Computed values

compound; system; functional; remark; result
HCl on the bare (110) surface of rutile GeO₂; coverage 0.93 per nm², reacted: split into Cl (on Ge) and H (on O), 1 Cl-H bond opened; r²SCAN+rVV10; -; "net Bader charge on the adsorbate's original atoms 0.06 e; vacuum level shift on adsorption -0.12 eV"
defect complex of an oxygen vacancy and an added hydrogen atom near the a-SiO₂/a-InGaZnO₄ heterointerface (model 2); 1.7 Å into the a-SiO₂ from interface 1; r²SCAN; "one site in one model; the passivant doesn't stay bonded at the defect; includes a wider rearrangement of the stack; an unsure charge correction; not checked against measurements"; binding energy (positive if bound) relative to a free H atom (Fermi level at the CBM of amorphous InGaZnO4) 3.56 eV
La–Ce co-doped polar o-phase HfO₂ (Pca2_1) with La on 6.25% and Ce on 3.12% of cation sites, compensated by vacancies on 1.56% of O sites; stress-free, Hf₂₉La₂CeO₆₃ SQS supercell, one configuration; r²SCAN; not checked against measurements; mean optical permittivity 4.76
H–Si(111) (one Si–H bond per top-layer atom); "N atom (in C9H24HfN3; bonded to 2 C and Hf; one of 3 alike) of the adsorbed product of the step Si-H* + Hf(NEtMe)4 → Si-Hf(NEtMe)3* + HNEtMe, 0.87 nm⁻² coverage"; PBEsol ΔSCF on r²SCAN+rVV10 geometries; "its lab check passed, but had no case like this; the product may have lower forms"; core-level N 1s binding energy (from the vacuum level of the adsorbate-free surface, calibrated to one measured line) 403.14 eV